interface of AlP with In0.625Ga0.375As0.1875P0.8125 on a (001) GaAs substrate; HSE06 + SOC; conduction-band offset (In0.625Ga0.375As0.1875P0.8125 minus AlP): 0.211 eV; valence-band offset (AlP minus In0.625Ga0.375As0.1875P0.8125): -0.592 eV; calculated Eg(AlP): 1.89 eV; calculated Eg(In0.625Ga0.375As0.1875P0.8125): 1.51 eV
interface of Si with Si0.3125Ge0.59375Sn0.09375 on a (001) Ge substrate; HSE06 + SOC; conduction-band offset (Si0.3125Ge0.59375Sn0.09375 minus Si): 0.770 eV; valence-band offset (Si minus Si0.3125Ge0.59375Sn0.09375): -0.401 eV; calculated Eg(Si): 0.469 eV; calculated Eg(Si0.3125Ge0.59375Sn0.09375): 0.838 eV
interface of Ga0.8125In0.1875As with In0.5625Al0.4375As0.9375Sb0.0625 on a (001) InP substrate; HSE06 + SOC; conduction-band offset (In0.5625Al0.4375As0.9375Sb0.0625 minus Ga0.8125In0.1875As): 0.300 eV; valence-band offset (Ga0.8125In0.1875As minus In0.5625Al0.4375As0.9375Sb0.0625): 0.245 eV; calculated Eg(In0.1875Ga0.8125As): 0.626 eV; calculated Eg(In0.5625Al0.4375As0.9375Sb0.0625): 1.17 eV
interface of CdSe with CdS on a (001) InP substrate; HSE06 + SOC; conduction-band offset (CdS minus CdSe): 0.134 eV; valence-band offset (CdSe minus CdS): 0.654 eV; calculated Eg(CdSe): 1.30 eV; calculated Eg(CdS): 2.09 eV
interface of Ge0.125Si0.875 with Ge0.71875Si0.28125 on a (001) Si substrate; HSE06 + SOC; conduction-band offset (Ge0.71875Si0.28125 minus Ge0.125Si0.875): 0.229 eV; valence-band offset (Ge0.125Si0.875 minus Ge0.71875Si0.28125): -0.620 eV; calculated Eg(Si0.875Ge0.125): 1.02 eV; calculated Eg(Si0.28125Ge0.71875): 0.630 eV
interface of AlP0.8125As0.1875 with AlP on a (001) GaP substrate; HSE06 + SOC; conduction-band offset (AlP minus AlP0.8125As0.1875): -0.00219 eV; valence-band offset (AlP0.8125As0.1875 minus AlP): 0.177 eV; calculated Eg(AlAs0.1875P0.8125): 2.03 eV; calculated Eg(AlP): 2.20 eV
GaAs/Al0.125Ga0.875As0.875P0.125 on GaAs(001); HSE06 + SOC; conduction-band offset (Al0.125Ga0.875As0.875P0.125 minus GaAs): 0.127 eV; valence-band offset (GaAs minus Al0.125Ga0.875As0.875P0.125): 0.108 eV; calculated Eg(GaAs): 1.30 eV; calculated Eg(Al0.125Ga0.875As0.875P0.125): 1.54 eV
Ge/Si0.21875Ge0.78125 on Ge(001); HSE06 + SOC; conduction-band offset (Si0.21875Ge0.78125 minus Ge): -0.0387 eV; valence-band offset (Ge minus Si0.21875Ge0.78125): 0.136 eV; calculated Eg(Ge): 0.716 eV; calculated Eg(Si0.21875Ge0.78125): 0.813 eV
interface of SrZrO3 with Pb0.5Sr0.5HfO3 on a (001) SrZrO3 substrate; a dielectric-dependent hybrid + SOC (remark: this method failed a lab check: barrier for electrons); conduction-band offset (Pb0.5Sr0.5HfO3 minus SrZrO3): -0.431 eV
interface of GaP0.5As0.5 with MgS on a (110) Ge substrate; HSE06 + SOC (remark: this method failed a lab check: barrier for electrons); conduction-band offset (MgS minus GaP0.5As0.5): 0.378 eV
interface of Ga0.75In0.25As with In0.0625Al0.1875Ga0.75As0.75Sb0.25 on a (001) GaAs substrate; HSE06 + SOC; conduction-band offset (In0.0625Al0.1875Ga0.75As0.75Sb0.25 minus Ga0.75In0.25As): 0.400 eV; valence-band offset (Ga0.75In0.25As minus In0.0625Al0.1875Ga0.75As0.75Sb0.25): -0.205 eV; calculated Eg(In0.25Ga0.75As): 0.950 eV; calculated Eg(In0.0625Al0.1875Ga0.75As0.75Sb0.25): 1.14 eV
interface of In0.1875Al0.8125As0.6875P0.3125 with Ga0.4375Al0.5625As on a (001) GaP0.875Sb0.125 substrate; HSE06 + SOC; conduction-band offset (Ga0.4375Al0.5625As minus In0.1875Al0.8125As0.6875P0.3125): 0.223 eV; valence-band offset (In0.1875Al0.8125As0.6875P0.3125 minus Ga0.4375Al0.5625As): -0.254 eV; calculated Eg(In0.1875Al0.8125As0.6875P0.3125): 1.77 eV; calculated Eg(Al0.5625Ga0.4375As): 1.74 eV
interface of GaAs with AlP0.9375As0.0625 on a (001) GaAs substrate; HSE06 + SOC; conduction-band offset (AlP0.9375As0.0625 minus GaAs): -0.314 eV; valence-band offset (GaAs minus AlP0.9375As0.0625): 0.880 eV; calculated Eg(GaAs): 1.30 eV; calculated Eg(AlAs0.0625P0.9375): 1.87 eV
interface of Cd0.5625Zn0.4375Se with Hg0.5Cd0.3125Mg0.1875Se on a (001) Zn0.375Cd0.625Se substrate; HSE06 + SOC; conduction-band offset (Hg0.5Cd0.3125Mg0.1875Se minus Cd0.5625Zn0.4375Se): -0.655 eV; valence-band offset (Cd0.5625Zn0.4375Se minus Hg0.5Cd0.3125Mg0.1875Se): -0.199 eV; calculated Eg(Zn0.4375Cd0.5625Se): 1.67 eV; calculated Eg(Hg0.5Cd0.3125Mg0.1875Se): 0.813 eV
interface of β-AlGaO3 with β-Ga0.75Al1.25O3 on a (−201) β-Al0.5Ga1.5O3 substrate; a dielectric-dependent hybrid + SOC; conduction-band offset (β-Ga0.75Al1.25O3 minus β-AlGaO3): 0.200 eV; calculated Eg(β-AlGaO3): 6.23 eV; calculated Eg(β-Ga0.75Al1.25O3): 6.51 eV
interface of Al0.8125In0.1875N with Ga0.5Al0.5N on a (10−10) Al0.8125In0.1875N substrate; HSE06 + SOC; conduction-band offset (Ga0.5Al0.5N minus Al0.8125In0.1875N): 0.305 eV; calculated Eg(Al0.5Ga0.5N): 4.13 eV
Zn0.1875Cd0.8125Te/Cd0.8125Mg0.1875Te on Zn0.125Cd0.875Te(001); HSE06 + SOC; conduction-band offset (Cd0.8125Mg0.1875Te minus Zn0.1875Cd0.8125Te): 0.118 eV; valence-band offset (Zn0.1875Cd0.8125Te minus Cd0.8125Mg0.1875Te): 0.116 eV; calculated Eg(Zn0.1875Cd0.8125Te): 1.33 eV; calculated Eg(Cd0.8125Mg0.1875Te): 1.56 eV
interface of In0.5Al0.3125Ga0.1875As with In0.5625Ga0.4375As0.3125P0.6875 on a (001) InP substrate; HSE06 + SOC; conduction-band offset (In0.5625Ga0.4375As0.3125P0.6875 minus In0.5Al0.3125Ga0.1875As): 0.00177 eV; valence-band offset (In0.5Al0.3125Ga0.1875As minus In0.5625Ga0.4375As0.3125P0.6875): 0.0102 eV; calculated Eg(In0.5Al0.3125Ga0.1875As): 1.11 eV; calculated Eg(In0.5625Ga0.4375As0.3125P0.6875): 1.13 eV
Ge/Si0.53125Ge0.46875 on Si0.53125Ge0.46875(001); HSE06 + SOC; conduction-band offset (Si0.53125Ge0.46875 minus Ge): -0.258 eV; valence-band offset (Ge minus Si0.53125Ge0.46875): 0.557 eV; calculated Eg(Ge): 0.676 eV; calculated Eg(Si0.53125Ge0.46875): 0.975 eV
In0.9375Al0.0625P/In0.125Al0.6875Ga0.1875As on InP(001); HSE06 + SOC; conduction-band offset (In0.125Al0.6875Ga0.1875As minus In0.9375Al0.0625P): 0.417 eV; valence-band offset (In0.9375Al0.0625P minus In0.125Al0.6875Ga0.1875As): -0.235 eV; calculated Eg(In0.9375Al0.0625P): 1.48 eV; calculated Eg(In0.125Al0.6875Ga0.1875As): 1.67 eV
interface of Cd0.75Zn0.25S with GaAs on a (110) Ge substrate; HSE06 + SOC (remark: this method failed a lab check: barrier for electrons); conduction-band offset (GaAs minus Cd0.75Zn0.25S): 0.425 eV
interface of Bi0.5Y0.5ScO3 with AgNbO3 on a (001) SrTiO3 substrate; a dielectric-dependent hybrid + SOC (remark: this method failed a lab check: barrier for electrons); conduction-band offset (AgNbO3 minus Bi0.5Y0.5ScO3): -2.16 eV
interface of GaP0.9375As0.0625 with GaP0.5625As0.4375 on a (001) GaAs0.5625P0.4375 substrate; HSE06 + SOC; conduction-band offset (GaP0.5625As0.4375 minus GaP0.9375As0.0625): 0.205 eV; valence-band offset (GaP0.9375As0.0625 minus GaP0.5625As0.4375): -0.125 eV; calculated Eg(GaAs0.0625P0.9375): 1.88 eV; calculated Eg(GaAs0.4375P0.5625): 1.96 eV
interface of GaP0.75As0.25 with AlP0.5As0.5 on a (001) GaP0.75As0.25 substrate; HSE06 + SOC; conduction-band offset (AlP0.5As0.5 minus GaP0.75As0.25): -0.554 eV; valence-band offset (GaP0.75As0.25 minus AlP0.5As0.5): 0.410 eV; calculated Eg(GaAs0.25P0.75): 2.09 eV; calculated Eg(AlAs0.5P0.5): 1.94 eV